Calculated properties

Compound & Symmetry & Functional & Average volume per atom [Å³/atom] \\
\hline
Na$_{4}$H$_{4}$TeS$_{3}$ & Cm & r²SCAN & 18.2 \\